DFT results

Task: estimate the PBEsol result for orthorhombic AsH2Li4PSr2 (space group #38).
Answer: V/N 16.3 Å3/atom

Task: estimate the PBEsol result for Sr3CaSn2O8 (space group Amm2).
Answer: V/N 14.5 Å3/atom